Calculated properties

Compound & Space group & Case & Theory & Result & lab value \\
\hline
Y2GeSiO7 & Cm & - & MACE-MPA-0 (machine-learned potential) & lowest zone-centre optic mode frequency (negative when imaginary) 98.34 cm^-1 & - \\
BiSbI₆ & - & 2D slab & PBEsol & lowest zone-centre optic mode frequency (negative when imaginary) 26.31 cm^-1 & - \\
hafnia & P4₂/nmc & +2% biaxial strain in the (001) plane & PBEsol & lowest zone-centre optic mode frequency (negative when imaginary) 47.76 cm^-1 & - \\
anti-CdI2-type dititanium oxide & - & -1.5% biaxial strain in the (0001) plane & PET-OMAD-S (machine-learned potential) & lowest zone-centre optic mode frequency (negative when imaginary) 187.2 cm^-1 & - \\
wurtzite CuI & P63mc & - & GFN1-xTB (tight binding) & lowest zone-centre optic mode frequency (negative when imaginary) 44.48 cm^-1 & - \\
B3N2P & Imm2 & +4.5% shear strain between [001] and [100] & PBE & lowest zone-centre optic mode frequency (negative when imaginary) 368.4 cm^-1 & - \\
HfVC & Pnma & - & MACE-MPA-0 (machine-learned potential) & lowest zone-centre optic mode frequency (negative when imaginary) 56.62 cm^-1 & - \\
iridium disulfide & P3̄m1 & - & PBE+D3(BJ) & lowest zone-centre optic mode frequency (negative when imaginary) 217.4 cm^-1 & - \\
ScNiZn2 & Fm-3m & - & MACE-MPA-0 (machine-learned potential) & lowest zone-centre optic mode frequency (negative when imaginary) 117.3 cm^-1 & - \\
RbO & Immm & - & LDA & lowest zone-centre optic mode frequency (negative when imaginary) 100.7 cm^-1 & - \\
SnTiS2Se2 & P2/m & - & LDA & lowest zone-centre optic mode frequency (negative when imaginary) 56.17 cm^-1 & - \\
hcp Cd & P63/mmc & +1% biaxial strain in the (0001) plane & PBE & lowest zone-centre optic mode frequency (negative when imaginary) 33.71 cm^-1 & - \\
ScAsSe₂Te & - & 2D slab & r²SCAN+D3(BJ) & lowest zone-centre optic mode frequency (negative when imaginary) 41.22 cm^-1 & - \\
Ta2O5 & Cmmm & - & PBEsol & lowest zone-centre optic mode frequency (negative when imaginary) 10.25 cm^-1; ⟨ε_∞⟩ 5.492 & Ta2O5 (phase not stated): electronic permittivity 4.84 (from refractive index squared) \\
MgSiN2 & R3m & +3% biaxial strain in the (0001) plane, other dimensions held & PBE & lowest zone-centre optic mode frequency (negative when imaginary) 212.4 cm^-1 & - \\
Mg₇S₅Se₂ & I4̄m2 & - & SevenNet-l3i5+D3(BJ) (machine-learned potential) & lowest zone-centre optic mode frequency (negative when imaginary) 44.26 cm^-1 & - \\
trigonal Te & P3121 & +2.4% biaxial strain in the (0001) plane & PBE+D3(BJ) & lowest zone-centre optic mode frequency (negative when imaginary) 82.97 cm^-1 & - \\
LuIn₃O₆ & R3 & - & SevenNet-0+D3(BJ) (machine-learned potential) & lowest zone-centre optic mode frequency (negative when imaginary) 113.0 cm^-1 & - \\
Li₂Bi₂SO₃ & Imm2 & - & PBE+D3(BJ) & lowest zone-centre optic mode frequency (negative when imaginary) -87.44 cm^-1 & - \\
Ga₃AlAs₄ & Amm2 & at 8 GPa & PET-OMat-S (machine-learned potential) & lowest zone-centre optic mode frequency (negative when imaginary) 39.28 cm^-1 & - \\
MgZnO₂ & P3̄m1 & - & PET-MAD-S 1.6 (machine-learned potential) & lowest zone-centre optic mode frequency (negative when imaginary) 84.86 cm^-1 & - \\
SiGe & P6̄m2 & +2% uniaxial strain along [11-20] & Tersoff (force field) & lowest zone-centre optic mode frequency (negative when imaginary) 122.8 cm^-1 & - \\
sodium plumbite & P2₁2₁2₁ & - & PBEsol & lowest zone-centre optic mode frequency (negative when imaginary) 38.06 cm^-1 & - \\
CaPbZr₂O₆ & Pmm2 & - & SevenNet-l3i5 (machine-learned potential) & lowest zone-centre optic mode frequency (negative when imaginary) 46.44 cm^-1 & - \\
rhombohedral trinickel diselenide & - & -1.5% biaxial strain in the (0001) plane, other dimensions held & PBEsol & lowest zone-centre optic mode frequency (negative when imaginary) 162.4 cm^-1 & - \\
Ga₃BP₄ & R3m & - & GFN1-xTB (tight binding) & lowest zone-centre optic mode frequency (negative when imaginary) 59.64 cm^-1 & - \\
Li₅SbO₅ & C2/m & +1.5% uniaxial strain along [001] & PBEsol & lowest zone-centre optic mode frequency (negative when imaginary) 159.2 cm^-1; ⟨ε_∞⟩ 3.291; mean long-wavelength refractive index 1.814 & - \\
Si2N2O & Cmc21 & +2% uniaxial strain along [100], other dimensions held & LDA & lowest zone-centre optic mode frequency (negative when imaginary) 180.8 cm^-1 & - \\
AuZn & Fd3̄m & on the lattice of LiZn & r2SCAN & lowest zone-centre optic mode frequency (negative when imaginary) 140.7 cm^-1 & - \\
AgCuPdSb & F4̄3m & on the lattice of AgCuPdAl & r2SCAN & lowest zone-centre optic mode frequency (negative when imaginary) 157.9 cm^-1 & - \\
Rb₂CaH₄ & I4/mmm & -3% biaxial strain in the (110) plane & PET-MAD-S 1.6 (machine-learned potential) & lowest zone-centre optic mode frequency (negative when imaginary) 59.97 cm^-1 & - \\
HfWN₂ & P6̄m2 & - & PET-OMAD-S (machine-learned potential) & lowest zone-centre optic mode frequency (negative when imaginary) 108.6 cm^-1 & - \\